According to PBE, Cl substituting for Br in a sheet of Y2C2IBr (1 in 4) has an electronic density of states near the Fermi level (within about 0.4 eV) of 0.240 states/eV per atom.
At the optB88-vdW level, Ga3PAsSb [P3m1] shows an electronic density of states near the Fermi level (within about 0.2 eV) of 0.028 states/eV per atom.